Simulation summary

When wurtzite GaN alloyed with In at 33.3% of the cation sites ((0001) film at -3% biaxial strain, one quasi-random Ga32In16N48 cell, single domain) is calculated with r²SCAN (remark: the same calculation in r2SCAN+rVV10 missed its lab check), the piezoelectric strain coefficient d33,f of a clamped thin film, normal to the film plane is 1.42 pm/V.
We ran HSE06 ΔSCF on r2SCAN geometries on an O atom (neighbours Ga at 1.81 Å (which has 4 O), Ga at 1.82 Å (4 O), Zn at 1.96 Å (4 O)) in glassy InGaZnO4 (defect-free, quenched sample 3) (remark: not checked against measurements; a learned potential made the glass) and found that its O 1s BE shift vs. mean O BE of the defect-free film is 0.29 eV.
We ran HSE06 on r2SCAN geometries on an O atom (bonded to 1 In and 2 Ga; 3.90 Å from the defect) at an O vacancy (charge +2; the missing O was bonded to 1 In and 2 Ga; nearest metals In at 1.9 Å, Ga at 2.0 Å, Ga at 2.1 Å, In at 3.3 Å and In at 3.4 Å) in In-Ga-O in the amorphous phase (In:Ga at. ratio 1:2) (remark: such values missed their lab check; a learned potential made the glass; includes a lasting rearrangement of the glass) and found that its ¹⁷O quadrupolar coupling constant C_Q is 5.98 MHz.
We ran GGA-PBEsol on the band of the antisymmetric deformation of CH3 bonded to N (mixed with the antisymmetric deformation of CH3 bonded to C; scissor of CH2 bonded to C and N; 6 modes per cell) at the reacting site after the step N-H* + Hf(NEtMe)4 → N-Hf(NEtMe)3* + HNEtMe on β-Si3N4(0001) with 6.0 NH2 and 6.0 NH per nm² (1.5 nm² cell) (remark: not checked against measurements; the product may have lower forms; rough, from few k-points) and found that its in-plane IR intensity per cell (x + y) is 43 km/mol.
When a coherent rutile TiO2/GeO2 multilayer with periodic (001) stacking (3 and 1 cation planes in turn, stress-free, space group Amm2, the ideal rutile cell's axes a ≤ b) is calculated with r2SCAN+rVV10 (remark: not checked against measurements; the cell is polar, so this may be a frozen ferroelectric's response; undoped rutile TiO2 comes out much too soft), the ionic polarisation (point-charge model, formal valences) is 13.4 μC/cm2.
When F on O's site in alpha-quartz SiO2 (P3221) (with the pure elements as reservoirs) is calculated with rev-vdW-DF2 with HSE06 band edges (remark: not checked against measurements), the defect formation energy at mid-gap is 1.26 eV and the preferred defect charge q with the electron chemical potential at mid-gap is 1 e.
We ran rev-vdW-DF2 on F in place of one Si atom 2.6 Å below the Si/Ti-terminated Ti5Si3(0001) surface (F relaxes off the site) and found that its perpendicular height of fluorine measured from the outermost atoms of the clean surface is -2.91 Å, its displacement Δr of F from its nominal lattice site is 0.94 Å, its shortest F–Ti distance is 2.05 Å, its F Bader charge is -0.88 e and its largest atomic displacement in the host lattice is 0.52 Å.
We ran PBEsol on r2SCAN+rVV10 geometries on anatase-phase TiO2 in which 1 In and 1 V replace Ti atoms in a cell of 8 formula units (lowest arrangement found, stress-free, space group Cmm2, the ideal anatase cell's axes a ≤ b) (remark: not checked against measurements) and found that its average Born effective charge of Ti along the a axis is 7.00 e, its mean titanium dynamical effective charge along the b axis is 6.22 e, its average Born effective charge of Ti along the c axis is 5.26 e, its average Born effective charge of In along the a axis is 4.14 e, its mean indium dynamical effective charge along the b axis is 4.11 e and its average Born effective charge of In along the c axis is 3.75 e.
We ran PBE0-D3(BJ)/SMD//B3LYP-D4 on the aqueous cleavage of the Si-O bond of Si(CH2Cl)(OH)2-OSiH3 (a cluster model of a low-k film or a silane's monolayer) by water (helped by H3PO4) (3 further explicit waters, etchant at 1 mol/L, associative path) (remark: this method missed its lab check; in ωB97M-V/SMD it lies below a neighboring minimum, so is no barrier from that side) and found that its free energy of TS1 (Si–O formation with H transfer) relative to the isolated reactants at 25 °C is 78.4 kJ mol⁻¹ and its ΔG(TS2, Si–O cleavage + H transfer) vs. separated reactants at 25 °C is 85.0 kJ mol⁻¹.
When the aqueous complexation reaction [Hg(H2O)6]2+ + C3H4N2 = [Hg(C3H4N2)(H2O)5]2+ + H2O (ligand, in any protonation state: imidazole) is calculated with ωB97M-V/SMD//B3LYP-D4 with 12 explicit outer waters (remark: this method missed its lab check; the method's mean absolute error on like measurements is 1.8 log units), the log K for binding at 25 °C is 7.3 and the standard Gibbs free energy of reaction at 25 °C is -41.6 kJ mol⁻¹.
We ran rev-vdW-DF2//r2SCAN+rVV10 on the etch step *MoI2 + *I → MoI3(g) (the Mo is an adatom, and takes I from the terrace) on Mo(110) with 0.9 I per nm² on its terrace (1.12 nm² cell) (remark: not checked against measurements; the open-shell product is less sure) and found that its energy change of reaction through to fully separated products is 7.49 eV and its reaction energy of the product desorption step is 7.19 eV.
We ran r²SCAN on Lu-doped m-Hf0.5Zr0.5O2 (P21/c), 12.5 cat% Lu, with 3.12% compensating O vacancies (stress-free, one quasi-random Hf14Zr14Lu4O62 cell) (remark: not checked against measurements) and found that its pseudocubic lattice parameter, shortest axis is 5.182 Å, its intermediate pseudocubic lattice parameter is 5.204 Å and its longest pseudocubic lattice constant is 5.341 Å.